DFT results

ZrIr (space group No. 63)
functional: DFT-r2SCAN
magnetization M: 0.00 μB/atom

TaBe3 (space group R-3m), (11-26) surface
functional: DFT (LDA)
workfunction: 4.62 eV

HfSn15O32(010) surface (space group No. 69)
functional: DFT-r2SCAN
γ_surf: 1.38 J/m²

Ge2Te3 (space group No. 162)
functional: r2SCAN+rVV10
V/N: 29.6 Å³ per atom